Relaxed structures from a DFT study of interstitial O near the interface of Hf0.5Zr0.5O2/SiO2 on Si(001)

They can include metastable forms and reference structures, such as a clean host or a free molecule. Learned potentials proposed many of the starting structures, and made any amorphous part.

A periodic cell (H4Hf17O131Si122Zr16), relaxed in r2SCAN:
290
Lattice="10.8885 0 0 0 10.8885 0 1.0861 -0.355 38.0228" pbc="T T T"
O 2.832 2.777 0.124
O 8.289 8.148 0.177
Si 9.435 9.302 0.242
Si 4.014 3.901 0.266
Si 1.577 1.772 0.4
Si 1.986 7.087 0.369
Si 4.084 9.428 0.402
Si 7.171 7.005 0.473
Si 7.495 1.829 0.558
Si 9.168 3.608 0.587
Si 0.216 8.186 1.522
Si 2.811 0.097 1.594
Si 5.66 2.829 1.628
Si 8.47 0.052 1.706
Si 3.013 5.503 1.71
Si 5.612 8.234 1.727
Si 0.087 2.797 1.842
Si 8.274 5.414 1.764
Si 4.255 1.437 2.947
Si 9.736 6.831 2.954
Si 1.507 9.576 2.972
Si 7.013 9.61 3.036
Si 1.545 4.197 3.057
Si 4.328 6.842 3.118
Si 9.771 1.328 3.187
Si 6.914 4.135 3.151
Si 5.616 0.098 4.346
Si 8.337 2.737 4.442
Si 2.924 2.786 4.371
Si 0.149 5.521 4.383
Si 2.888 8.236 4.356
Si 8.379 8.195 4.36
Si 0.245 -0.016 4.488
Si 5.633 5.503 4.524
Si 1.473 6.901 5.693
Si 4.261 9.628 5.704
Si 1.599 1.418 5.778
Si 6.961 1.403 5.788
Si 4.241 4.134 5.807
Si 9.722 4.126 5.777
Si 7.038 6.863 5.809
Si 9.707 9.536 5.783
Si 2.791 5.532 7.018
Si 8.349 0.025 7.122
Si 2.944 0.067 7.149
Si 0.221 2.766 7.142
Si 11.064 8.198 7.15
Si 5.64 8.295 7.061
Si 5.631 2.773 7.163
Si 8.386 5.475 7.181
Si 4.06 7.041 8.259
Si 4.328 1.392 8.535
Si 9.749 1.357 8.483
Si 7.107 4.006 8.534
Si 1.591 4.147 8.499
Si 9.758 6.819 8.544
Si 1.526 9.597 8.477
Si 7.027 9.552 8.512
O 4.84 5.984 9.195
Si 2.883 8.279 9.838
Si 5.711 0.033 9.883
Si 11.063 0 9.856
Si 8.424 2.656 9.898
Si 2.999 2.802 9.863
Si 11.117 5.451 9.895
Si 8.379 8.169 9.894
Si 5.899 5.196 10.123
Si 1.611 1.377 11.096
Si 9.739 4.072 11.231
Si 1.633 6.81 11.214
Si 4.382 9.522 11.198
Si 7.067 1.324 11.325
Si 7.102 6.787 11.327
Si 9.738 9.515 11.288
Si 4.395 3.973 11.418
Si 3.018 0.07 12.434
Si 11.112 2.64 12.467
Si 3.025 5.492 12.609
Si 11.159 8.149 12.601
Si 5.704 8.155 12.646
Si 8.367 -0.071 12.73
Si 8.439 5.434 12.67
Si 5.745 2.629 12.786
Si 1.589 4.026 13.734
Si 1.71 9.592 13.774
Si 4.324 1.24 14.024
Si 9.821 1.308 13.955
Si 9.823 6.798 14.01
Si 7.072 4.092 14.096
Si 4.286 6.892 14.069
Si 7.027 9.45 14.183
Si 2.666 2.494 15.102
Si 11.026 5.157 15.137
Si 0.592 0.168 15.192
Si 8.795 2.951 15.246
Si 5.885 5.747 15.342
Si 3.301 8.729 15.26
Si 5.127 10.328 15.318
Si 8.278 7.827 15.489
O 1.586 1.386 15.642
O 9.928 4.053 15.734
O 7.102 6.738 15.796
H 0.948 5.754 16.22
O 3.081 3.321 16.439
O 8.241 2.174 16.575
O 11.232 10.23 16.592
H 5.408 -0.144 16.722
O 5.116 5.42 16.744
O 2.501 8.608 16.721
O 8.928 8.11 16.979
Si 1.309 9.342 17.57
O 6.516 3.586 17.886
Si 2.614 3.373 17.987
O 10.05 5.917 17.987
Si 7.885 2.735 18.051
O 1.092 3.972 18.111
Si 5.332 4.658 18.144
Si 9.8 7.505 18.217
O 11.239 8.243 18.268
O 2.692 1.888 18.596
O 9.248 3.486 18.56
O 3.854 4.197 18.665
Si 10.528 4.511 18.663
O 2.002 10.246 18.721
O 7.433 1.547 19.021
O 5.949 5.589 19.316
Si 2.085 0.749 19.552
O 9.006 7.732 19.642
O 0.578 1.253 19.913
O 6.65 10.105 20.004
O 10.763 4.8 20.229
Si 7.528 0.569 20.29
O 9.125 0.268 20.446
Si 6.385 5.228 20.834
O 2.948 0.588 20.904
Si 10.388 1.035 21.071
O 7.839 4.591 21.104
Si 9.214 8.02 21.23
Hf 6 8.832 21.342
O 5.303 4.178 21.474
O 6.367 6.704 21.527
O 10.405 8.98 21.545
O 7.092 1.226 21.689
O 3.276 5.77 21.705
Zr 9.744 4.492 21.834
O 10.038 2.429 21.897
O 4.146 8.256 21.93
O 9.358 6.632 22.112
O 7.876 8.615 22.05
O 2.87 3.153 22.196
Si 3.908 4.375 22.234
O 1.552 7.684 22.191
O 11.021 0.295 22.372
Si 3.025 7.192 22.415
O 5.4 10.303 22.611
Hf 3.163 1.056 22.814
Zr 0.686 9.236 23.143
O 11.318 4.813 23.176
O 2.575 9.982 23.313
Zr 7.6 6.664 23.367
Hf 6.59 0.872 23.579
O 4.909 1.968 23.614
O 1.6 1.828 23.766
O 3.852 4.603 23.894
O 6.472 5.037 23.853
Hf 10.439 1.561 23.977
O 8.42 1.991 24.033
O 8.871 4.89 23.965
O 3.347 7.208 24.088
O 5.882 7.636 24.088
Hf 1.858 3.837 24.213
Zr 4.435 9.215 24.165
O 11.482 7.843 24.719
Zr 10.44 6.034 24.786
O 8.736 7.481 24.839
O 10.624 10.647 24.79
O 6.253 10.166 24.926
Hf 5.042 5.947 25.024
O 3.717 0.344 25.103
Zr 7.525 3.635 25.062
O 10.995 3.092 25.296
O 1.403 5.484 25.511
O 6.588 1.694 25.586
Zr 4.546 2.23 25.784
O 2.703 3.028 25.954
O 5.595 4.047 25.969
Hf 2.154 7.329 26.065
O 3.71 8.775 26.084
O 6.711 6.289 26.359
O 3.776 6.055 26.564
O 8.624 9.76 26.587
O 9.789 6.004 26.665
Zr 6.822 -0.24 26.813
Hf 8.303 7.597 26.841
Hf 10.527 10.453 26.838
O 1.456 0.798 26.913
O 1.265 9.132 26.926
O 8 3.761 26.968
Zr 3.021 10.485 26.962
O 9.929 1.482 27.108
Hf 0.919 2.736 27.202
O 4.715 0.887 27.4
O 6.512 8.8 27.621
Zr 6.493 4.936 27.94
O 1.887 6.88 28.102
O 9.954 7.932 28.108
O 7.286 1.143 28.247
O 10.389 3.933 28.265
O 2.235 3.766 28.39
Hf 8.877 2.518 28.458
O 4.896 3.655 28.475
Zr 3.349 5.475 28.555
O 8.019 6.186 28.607
Hf 9.95 5.871 28.827
O 5.206 6.406 28.921
O 2.765 9.714 28.948
O 10.6 10.346 28.931
Zr 11.705 8.524 29.054
Zr 5.603 1.887 29.265
O 0.894 1.874 29.425
O 7.285 3.477 29.468
Hf 5.765 8.336 29.457
O 5.404 10.475 29.714
O 3.719 1.506 29.953
O 11.066 6.937 30.202
Hf 2.336 2.959 30.279
O 9.242 1.891 30.353
O 2.899 5.095 30.45
O 7.372 8.21 30.45
Hf 3.602 10.368 30.589
Zr 10.871 0.498 30.667
O 9.53 4.693 30.8
O 4.403 8.477 30.967
O 0.894 9.373 30.976
O 5.821 2.529 31.32
Zr 7.902 3.265 31.484
O 1.96 0.877 31.677
O 1.024 3.693 31.719
Si 10.557 4.522 32.026
Si 7.696 8.426 32.017
O 7.056 4.978 32.135
O 3.471 3.366 32.157
Hf 11.149 7.875 32.223
O 2.38 7.226 32.334
O 9.157 7.868 32.286
O 9.863 0.129 32.388
O 7.448 9.977 32.38
Si 4.815 2.61 32.599
Zr 2.497 5.188 32.554
O 7.772 1.725 32.722
O 11.205 5.827 32.71
O 6.485 7.624 32.846
O 3.203 9.852 32.769
Si 8.382 0.266 33.015
O 4.267 1.123 32.986
O 4.715 5.967 33.037
Hf 4.045 7.97 33.03
Si 2.748 0.491 33.07
O 9.735 3.617 33.136
Si 6.363 5.97 33.172
O 5.426 3.345 33.922
O 11.188 8.743 34.005
O 1.918 0.799 34.387
O 2.415 5.237 34.517
O 8.217 0.082 34.636
O 7.179 5.853 34.577
Si 9.963 3.462 34.796
O 3.397 7.654 34.892
O 11.491 2.907 35.129
O 8.772 2.529 35.326
O 9.245 7.492 35.31
O 3.466 2.576 35.397
O 9.622 4.935 35.359
Si 10.737 8.173 35.437
Si 1.939 1.983 35.507
Si 5.093 2.837 35.452
Si 8.473 6.086 35.543
Si 2.426 6.5 35.53
Si 7.786 1.271 35.642
O 6.176 1.61 35.614
O 11.807 7.022 35.824
O 5.416 3.859 36.682
O 10.778 9.268 36.668
O 1.847 1.305 36.977
O 2.86 5.93 36.99
O 7.839 6.035 37.038
O 8.141 0.814 37.141
H 5.821 9.638 37.212
H 10.746 3.667 37.28
O 4.082 7.94 37.953

A periodic cell (H4Hf17O131Si122Zr16, charge +1, net moment 1 μB), relaxed in r2SCAN:
290
Lattice="10.8885 0 0 0 10.8885 0 1.0861 -0.355 38.0228" pbc="T T T"
O 2.83 2.787 0.149
O 8.289 8.153 0.2
Si 9.435 9.306 0.227
Si 4.013 3.908 0.253
Si 1.572 1.778 0.39
Si 1.987 7.09 0.35
Si 4.086 9.437 0.39
Si 7.496 1.835 0.541
Si 7.17 7.006 0.461
Si 9.171 3.616 0.574
Si 0.218 8.191 1.522
Si 2.811 0.104 1.593
Si 5.661 2.835 1.628
Si 8.468 0.059 1.705
Si 3.011 5.509 1.711
Si 5.612 8.241 1.725
Si 0.083 2.803 1.843
Si 8.276 5.416 1.764
Si 4.254 1.443 2.94
Si 9.736 6.837 2.945
Si 1.544 4.201 3.049
Si 1.507 9.583 2.966
Si 7.013 9.614 3.027
Si 6.913 4.141 3.146
Si 4.325 6.85 3.111
Si 9.766 1.335 3.183
Si 5.616 0.104 4.348
Si 8.335 2.745 4.447
Si 2.923 2.791 4.374
Si 0.145 5.525 4.384
Si 2.886 8.245 4.359
Si 8.378 8.199 4.362
Si 0.243 -0.011 4.488
Si 5.63 5.509 4.524
Si 1.473 6.903 5.689
Si 4.262 9.632 5.703
Si 1.596 1.422 5.774
Si 6.961 1.406 5.787
Si 4.242 4.137 5.806
Si 9.722 4.13 5.776
Si 7.037 6.866 5.806
Si 9.708 9.538 5.78
Si 2.79 5.536 7.022
Si 8.35 0.028 7.128
Si 0.221 2.769 7.149
Si 5.64 8.298 7.067
Si 2.942 0.072 7.153
Si 5.632 2.777 7.169
Si 8.384 5.477 7.186
Si 11.063 8.201 7.154
Si 4.059 7.044 8.264
Si 4.327 1.394 8.534
Si 9.747 1.361 8.484
Si 7.107 4.009 8.537
Si 1.592 4.15 8.499
Si 9.757 6.822 8.543
Si 1.524 9.603 8.476
Si 7.027 9.554 8.512
O 4.829 5.986 9.207
Si 2.879 8.286 9.84
Si 5.709 0.036 9.891
Si 11.06 0.004 9.863
Si 8.422 2.659 9.907
Si 2.999 2.806 9.871
Si 11.116 5.455 9.901
Si 8.378 8.171 9.902
Si 5.896 5.2 10.129
Si 1.613 1.376 11.097
Si 9.74 4.074 11.233
Si 1.635 6.814 11.213
Si 4.383 9.52 11.199
Si 7.067 1.324 11.329
Si 7.103 6.788 11.331
Si 9.739 9.515 11.29
Si 4.397 3.97 11.424
Si 3.018 0.071 12.445
Si 11.114 2.641 12.477
Si 3.026 5.495 12.613
Si 11.16 8.147 12.609
Si 8.366 -0.072 12.738
Si 8.439 5.434 12.681
Si 5.705 8.156 12.656
Si 5.745 2.629 12.797
Si 1.591 4.031 13.735
Si 1.712 9.587 13.775
Si 4.326 1.237 14.032
Si 9.823 1.303 13.956
Si 9.826 6.795 14.014
Si 7.074 4.09 14.102
Si 4.285 6.893 14.072
Si 7.028 9.45 14.188
Si 2.665 2.499 15.113
Si 0.593 0.162 15.203
Si 11.031 5.157 15.151
Si 8.797 2.944 15.26
Si 3.301 8.729 15.273
Si 5.131 10.33 15.332
Si 5.882 5.745 15.356
Si 8.283 7.825 15.502
O 1.584 1.386 15.631
O 9.934 4.047 15.724
O 7.103 6.739 15.786
H 0.958 5.753 16.228
O 3.075 3.326 16.442
O 8.245 2.163 16.579
O 11.236 10.222 16.593
H 5.421 -0.141 16.732
O 5.11 5.425 16.749
O 2.498 8.602 16.722
O 8.933 8.107 16.982
Si 1.31 9.337 17.584
O 6.52 3.591 17.857
Si 2.611 3.371 17.998
O 10.051 5.911 17.977
Si 7.882 2.734 18.058
O 1.09 3.973 18.109
Si 5.335 4.654 18.151
Si 9.8 7.497 18.229
O 11.24 8.235 18.269
O 2.69 1.881 18.588
O 9.248 3.484 18.552
O 3.858 4.191 18.665
Si 10.527 4.51 18.673
O 2.007 10.245 18.72
O 7.414 1.553 19.025
O 5.958 5.583 19.314
Si 2.088 0.748 19.56
O 9.003 7.724 19.642
O 0.58 1.25 19.91
O 6.648 10.102 20
O 10.762 4.804 20.232
Si 7.524 0.566 20.291
O 9.124 0.274 20.427
Si 6.39 5.226 20.839
O 2.954 0.586 20.904
Si 10.385 1.034 21.068
O 7.842 4.584 21.098
Si 9.213 8.019 21.233
Hf 5.999 8.834 21.348
O 5.305 4.177 21.471
O 6.373 6.704 21.524
O 10.409 8.977 21.53
O 7.096 1.22 21.692
O 3.277 5.766 21.702
Zr 9.742 4.49 21.845
O 10.038 2.429 21.891
O 4.146 8.253 21.924
O 9.357 6.631 22.111
O 7.878 8.619 22.051
O 2.873 3.15 22.194
Si 3.91 4.373 22.234
O 1.552 7.681 22.185
O 11.012 0.29 22.368
Si 3.025 7.19 22.411
O 5.394 10.307 22.611
Hf 3.167 1.055 22.82
Zr 0.686 9.232 23.138
O 11.32 4.812 23.174
O 2.573 9.98 23.309
Zr 7.601 6.667 23.371
Hf 6.59 0.87 23.583
O 4.912 1.97 23.616
O 1.599 1.825 23.762
O 3.853 4.602 23.893
O 6.474 5.038 23.85
Hf 10.438 1.558 23.976
O 8.42 1.991 24.031
O 8.873 4.888 23.961
O 3.347 7.207 24.085
O 5.882 7.637 24.083
Hf 1.859 3.835 24.212
Zr 4.432 9.214 24.165
O 11.483 7.84 24.715
Zr 10.442 6.032 24.787
O 8.739 7.48 24.839
O 10.624 10.644 24.788
O 6.252 10.164 24.925
Hf 5.042 5.947 25.021
O 3.716 0.344 25.097
Zr 7.525 3.634 25.06
O 10.994 3.092 25.292
O 1.404 5.481 25.511
O 6.59 1.693 25.588
Zr 4.547 2.232 25.786
O 2.702 3.026 25.952
O 5.595 4.047 25.966
Hf 2.153 7.328 26.061
O 3.71 8.775 26.083
O 6.711 6.288 26.356
O 3.776 6.054 26.562
O 8.623 9.757 26.586
O 9.788 6 26.664
Zr 6.821 -0.244 26.812
Hf 8.303 7.596 26.841
Hf 10.525 10.451 26.834
O 1.454 0.797 26.913
O 1.263 9.131 26.922
O 7.999 3.758 26.968
Zr 3.02 10.485 26.957
O 9.928 1.481 27.104
Hf 0.917 2.735 27.197
O 4.713 0.885 27.398
O 6.513 8.795 27.62
Zr 6.492 4.935 27.937
O 1.883 6.876 28.1
O 9.954 7.928 28.107
O 7.285 1.139 28.247
O 10.388 3.93 28.265
O 2.233 3.763 28.389
Hf 8.875 2.514 28.454
O 4.894 3.649 28.47
Zr 3.347 5.473 28.548
O 8.017 6.183 28.607
Hf 9.949 5.868 28.823
O 5.204 6.402 28.92
O 2.764 9.709 28.942
O 10.599 10.343 28.929
Zr 11.705 8.522 29.047
Zr 5.601 1.884 29.259
O 0.892 1.871 29.427
O 7.282 3.473 29.467
Hf 5.766 8.331 29.453
O 5.399 10.466 29.71
O 3.718 1.501 29.956
O 11.064 6.937 30.204
Hf 2.335 2.955 30.276
O 9.238 1.888 30.354
O 2.897 5.094 30.449
O 7.373 8.209 30.45
Hf 3.597 10.362 30.582
Zr 10.869 0.495 30.663
O 9.528 4.689 30.801
O 4.402 8.472 30.966
O 0.9 9.372 30.972
O 5.822 2.522 31.32
Zr 7.9 3.26 31.476
O 1.96 0.876 31.679
O 1.025 3.693 31.719
Si 10.557 4.521 32.024
Si 7.695 8.427 32.015
O 7.058 4.974 32.138
O 3.471 3.365 32.157
Hf 11.147 7.872 32.208
O 2.378 7.226 32.334
O 9.156 7.872 32.293
O 9.863 0.126 32.389
O 7.444 9.978 32.381
Zr 2.495 5.188 32.541
Si 4.815 2.608 32.595
O 7.775 1.728 32.733
O 11.203 5.826 32.711
O 6.485 7.624 32.846
O 3.208 9.852 32.772
Si 8.382 0.265 33.01
O 4.267 1.128 33.003
O 4.715 5.965 33.038
Hf 4.046 7.97 33.019
Si 2.751 0.49 33.068
O 9.739 3.615 33.14
Si 6.362 5.97 33.166
O 5.426 3.347 33.919
O 11.196 8.738 34.002
O 1.922 0.798 34.389
O 2.411 5.231 34.515
O 8.22 0.079 34.636
O 7.178 5.853 34.577
Si 9.965 3.462 34.791
O 3.4 7.655 34.895
O 11.491 2.909 35.139
O 8.779 2.53 35.34
O 9.248 7.491 35.321
O 3.468 2.577 35.414
Si 5.094 2.837 35.441
O 9.624 4.932 35.367
Si 10.743 8.168 35.426
Si 1.94 1.985 35.499
Si 8.475 6.084 35.532
Si 2.427 6.498 35.515
Si 7.788 1.271 35.632
O 6.179 1.615 35.621
O 11.812 7.025 35.84
O 5.415 3.86 36.68
O 10.776 9.268 36.663
O 1.844 1.31 36.978
O 2.865 5.928 36.984
O 7.841 6.035 37.036
O 8.135 0.811 37.139
H 5.82 9.648 37.202
H 10.763 3.688 37.278
O 4.084 7.946 37.96

A periodic cell (H4Hf17O131Si122Zr16, charge -2), relaxed in r2SCAN:
290
Lattice="10.8885 0 0 0 10.8885 0 1.0861 -0.355 38.0228" pbc="T T T"
O 2.891 2.761 0.118
O 8.368 8.145 0.181
Si 4.06 3.898 0.28
Si 9.506 9.308 0.256
Si 1.633 1.762 0.421
Si 2.078 7.097 0.369
Si 4.172 9.426 0.429
Si 7.252 7.006 0.506
Si 7.548 1.844 0.577
Si 9.225 3.613 0.614
Si 0.32 8.198 1.508
Si 2.877 0.085 1.618
Si 5.715 2.852 1.642
Si 8.532 0.064 1.705
Si 3.064 5.498 1.73
Si 8.357 5.422 1.805
Si 5.689 8.23 1.758
Si 0.147 2.795 1.861
Si 9.889 6.824 2.946
Si 4.315 1.448 2.957
Si 1.583 9.559 3.008
Si 7.096 9.618 3.041
Si 1.601 4.187 3.091
Si 4.386 6.837 3.138
Si 9.824 1.328 3.206
Si 6.954 4.161 3.175
Si 5.682 0.105 4.339
Si 8.544 8.221 4.275
Si 8.379 2.749 4.433
Si 2.978 2.778 4.39
Si 2.957 8.213 4.398
Si 0.312 -0.016 4.493
Si 0.251 5.522 4.45
Si 5.686 5.529 4.562
Si 7.227 6.913 5.683
Si 4.332 9.637 5.704
Si 1.65 1.4 5.806
Si 7.017 1.409 5.784
Si 4.278 4.125 5.836
Si 9.748 4.122 5.792
Si 1.605 6.861 5.81
Si 9.793 9.53 5.793
Si 5.931 8.412 6.904
Si 8.424 0.053 7.086
Si 0.204 2.717 7.129
Si 5.649 2.744 7.146
Si 2.982 0.021 7.164
Si 2.812 5.381 7.172
Si 8.392 5.487 7.159
Si 0.224 8.167 7.169
O 5.165 7.255 7.74
Si 4.324 1.387 8.536
Si 9.732 1.376 8.485
Si 1.5 4.052 8.534
Si 6.985 4.11 8.509
Si 9.749 6.817 8.544
Si 1.591 9.523 8.508
Si 7.111 9.638 8.489
Si 4.082 6.553 8.722
Si 11.049 -0.04 9.824
Si 8.336 2.712 9.84
Si 5.696 0.014 9.863
Si 2.936 2.75 9.857
Si 11.071 5.43 9.902
Si 2.894 8.16 9.92
Si 8.345 8.172 9.86
Si 5.598 5.316 9.987
Si 1.549 1.344 11.094
Si 9.661 4.069 11.213
Si 6.958 6.797 11.219
Si 4.356 9.511 11.203
Si 7.021 1.349 11.291
Si 1.542 6.795 11.269
Si 9.686 9.514 11.268
Si 4.281 4.001 11.373
Si 2.966 0.052 12.41
Si 11.046 2.634 12.435
Si 8.312 5.449 12.573
Si 2.943 5.484 12.629
Si 5.667 8.159 12.639
Si 11.071 8.159 12.608
Si 8.322 -0.054 12.694
Si 5.672 2.663 12.716
Si 1.507 4.013 13.73
Si 1.658 9.584 13.762
Si 9.772 1.306 13.94
Si 9.701 6.79 13.949
Si 4.263 1.262 13.971
Si 6.999 4.107 14.046
Si 4.235 6.897 14.058
Si 6.991 9.461 14.159
Si 2.611 2.492 15.08
Si 10.919 5.162 15.081
Si 0.548 0.166 15.177
Si 8.717 2.956 15.199
Si 3.262 8.742 15.237
Si 5.831 5.752 15.325
Si 5.078 10.352 15.263
Si 8.22 7.827 15.469
O 1.547 1.377 15.639
O 9.833 4.066 15.71
O 7.03 6.76 15.799
H 0.826 5.798 16.156
O 3.053 3.305 16.422
O 8.158 2.185 16.534
O 11.193 10.233 16.586
H 5.36 -0.115 16.667
O 5.087 5.398 16.737
O 2.476 8.623 16.713
O 8.898 8.092 16.957
Si 1.277 9.348 17.557
O 6.471 3.566 17.921
Si 7.847 2.719 18.027
Si 2.58 3.363 17.966
O 10.018 5.907 17.989
O 1.056 3.962 18.08
Si 5.293 4.651 18.143
Si 9.771 7.498 18.198
O 11.21 8.238 18.248
O 9.216 3.465 18.524
O 2.664 1.883 18.588
Si 10.493 4.492 18.644
O 3.81 4.196 18.654
O 1.964 10.245 18.721
O 7.428 1.509 18.988
O 5.908 5.586 19.317
Si 2.069 0.746 19.556
O 8.985 7.727 19.63
O 11.454 1.257 19.924
O 6.645 10.079 19.986
O 10.733 4.76 20.214
Si 7.522 0.545 20.268
O 9.121 0.249 20.425
Si 6.372 5.212 20.828
O 2.937 0.588 20.903
Si 10.369 1.023 21.072
O 7.826 4.568 21.078
Si 9.201 8.005 21.22
Hf 5.99 8.811 21.331
O 5.295 4.162 21.476
O 6.364 6.682 21.529
O 10.401 8.954 21.534
O 7.096 1.209 21.665
O 3.272 5.751 21.727
Zr 9.727 4.477 21.835
O 10.018 2.416 21.895
O 4.133 8.237 21.906
O 7.869 8.601 22.043
O 9.341 6.613 22.097
O 2.863 3.146 22.206
O 1.543 7.663 22.194
Si 3.909 4.359 22.253
O 10.985 0.276 22.375
Si 3.02 7.182 22.42
O 5.424 10.27 22.593
Hf 3.164 1.049 22.827
Zr 0.677 9.223 23.14
O 11.303 4.8 23.169
O 2.561 9.97 23.292
Zr 7.587 6.656 23.373
Hf 6.601 0.855 23.564
O 4.939 1.958 23.567
O 1.581 1.816 23.762
O 3.857 4.578 23.915
O 6.456 5.026 23.864
Hf 10.428 1.552 23.983
O 8.414 1.984 24.025
O 8.856 4.884 23.965
O 3.342 7.202 24.089
O 5.876 7.626 24.083
Hf 1.848 3.825 24.214
Zr 4.425 9.222 24.171
O 11.471 7.842 24.718
Zr 10.433 6.027 24.783
O 8.732 7.48 24.832
O 10.623 10.641 24.798
O 6.251 10.16 24.922
Hf 5.037 5.947 25.043
O 3.721 0.338 25.053
Zr 7.497 3.619 25.069
O 10.979 3.094 25.293
O 1.397 5.489 25.499
O 6.579 1.694 25.57
Zr 4.509 2.218 25.738
O 2.666 3.045 25.969
O 5.585 4.059 26.014
Hf 2.143 7.335 26.073
O 3.713 8.765 26.089
O 6.705 6.307 26.363
O 3.76 6.061 26.573
O 8.613 9.771 26.589
O 9.792 6.016 26.665
Zr 6.775 -0.23 26.817
Hf 8.3 7.617 26.838
Hf 10.515 10.453 26.844
O 1.446 0.806 26.929
O 1.257 9.137 26.927
Zr 3.035 10.505 26.947
O 8.003 3.769 26.965
O 9.929 1.49 27.108
Hf 0.919 2.743 27.2
O 4.762 0.875 27.396
O 6.527 8.795 27.633
Zr 6.491 4.942 27.945
O 1.866 6.877 28.105
O 9.955 7.949 28.105
O 7.307 1.15 28.244
O 10.389 3.945 28.267
O 2.225 3.782 28.401
Hf 8.877 2.526 28.454
O 4.872 3.73 28.56
Zr 3.363 5.483 28.567
O 8.024 6.198 28.608
Hf 9.955 5.885 28.817
O 5.21 6.435 28.924
O 2.763 9.712 28.947
O 10.599 10.355 28.944
Zr 11.711 8.534 29.051
Zr 5.601 1.894 29.224
O 0.9 1.885 29.443
O 7.289 3.487 29.463
Hf 5.784 8.348 29.465
O 5.412 10.476 29.719
O 3.719 1.505 29.934
O 11.058 6.955 30.208
Hf 2.352 2.971 30.276
O 9.244 1.897 30.357
O 2.883 5.121 30.463
O 7.39 8.222 30.468
Hf 3.603 10.37 30.58
Zr 10.881 0.508 30.671
O 9.542 4.689 30.811
O 4.413 8.481 30.973
O 0.911 9.381 30.983
O 5.837 2.53 31.316
Zr 7.906 3.266 31.477
O 1.979 0.88 31.685
O 1.042 3.688 31.731
Si 10.572 4.517 32.033
Si 7.716 8.438 32.032
O 3.497 3.379 32.151
O 7.084 4.984 32.16
Hf 11.169 7.879 32.222
O 2.396 7.23 32.343
O 9.177 7.883 32.306
O 9.88 0.145 32.402
O 7.467 9.988 32.399
Si 4.838 2.618 32.597
Zr 2.508 5.19 32.558
O 7.787 1.737 32.734
O 11.222 5.827 32.709
O 3.226 9.859 32.776
O 6.51 7.633 32.864
Si 8.4 0.28 33.029
O 4.285 1.135 32.994
Hf 4.065 7.975 33.028
Si 2.77 0.497 33.075
O 4.745 5.975 33.053
O 9.765 3.615 33.153
Si 6.392 5.979 33.194
O 5.446 3.35 33.925
O 11.219 8.739 34.012
O 1.947 0.802 34.398
O 2.441 5.246 34.523
O 7.21 5.867 34.602
O 8.244 0.097 34.651
Si 9.995 3.467 34.811
O 3.42 7.669 34.895
O 11.519 2.904 35.149
O 8.797 2.542 35.34
O 9.28 7.499 35.326
O 3.492 2.584 35.404
O 9.658 4.943 35.367
Si 10.775 8.177 35.449
Si 1.971 1.98 35.527
Si 5.119 2.846 35.46
Si 2.462 6.507 35.538
O 6.203 1.619 35.62
Si 8.51 6.093 35.567
Si 7.814 1.284 35.662
O 11.84 7.021 35.837
O 5.448 3.867 36.688
O 10.83 9.276 36.673
O 1.894 1.297 36.994
O 2.92 5.944 36.99
O 7.899 6.036 37.069
O 8.171 0.833 37.158
H 10.792 3.689 37.307
H 5.917 9.657 37.252
O 4.207 7.919 37.937
